rhombohedral Co3 Mn1 O6 [R3] was studied in r2SCAN+U, where its volume per atom equals 9.1 Å3/atom. Within r2SCAN+DMFT on the frontier bands at 600 K, paramagnetic, O3-NaTiO2 [R-3m] (bands: r2scan, kelvin: 600) is found to have a calculated paramagnetic-state energy gap from dynamical mean-field theory applied to the frontier bands of 2.3 eV, a long-lived μ_loc (DMFT, frontier bands) of 1 μB and an instantaneous local moment √⟨m_z²⟩ from DMFT for the frontier bands of 1 μB.